Cs3ClBr2 (P-3m1, trigonal), (10-10) facet, thickness t = 17.4 Å
functional: HSE06
remark: doubtful: two programs disagree under PBEsol
electron affinity (EA): 0.87 eV

rubidium calcium chloride (R3c, rhombohedral), (11-20) facet, thickness t = 7.5 Å
functional: HSE06
electron affinity (EA): 1.72 eV

Ga5PAs3Sb (R3m, rhombohedral), (11-20) facet, thickness t = 6.1 Å
functional: PBEsol
electron affinity (EA): 4.86 eV

InBiTe2 (R-3m, rhombohedral), (11-20) facet, thickness t = 4.5 Å
functional: r2SCAN
electron affinity (EA): 3.83 eV

NbVO5 (P4/nmm, tetragonal), (100) facet, thickness t = 13.5 Å
functional: HSE06
electron affinity (EA): 5.24 eV

Ga2AlSb3 (Cmc21), (100) surface, 13.0 Å film
functional: PBEsol
electron affinity (EA): 3.89 eV

Lu4Hf3O12 (P-1, triclinic), (110) facet, thickness t = 7.8 Å
functional: PBEsol
electron affinity (EA): 2.30 eV

SnGe (P21, monoclinic), (001) facet, 15.1-Å-thick slab passivated with hydrogen
functional: LDA
electron affinity (EA): 4.17 eV

SrCa3Ge2 (Pmc21, orthorhombic), (110) facet, thickness t = 12.8 Å
functional: PBEsol
electron affinity (EA): 2.24 eV

Sr2SnI6 (C2/m, monoclinic), 2D form, 1-layer-thick film
functional: rVV10
electron affinity (EA): 3.76 eV

MgSnN2, (100) film, about 9 Å thick ({10-10} on the underlying hexagonal axes)
functional: MGGAC
electron affinity (EA): 4.35 eV

americium(III) chloride (P63/m, hexagonal), (0001) facet, thickness t = 8.2 Å
functional: TASK
electron affinity (EA): 6.31 eV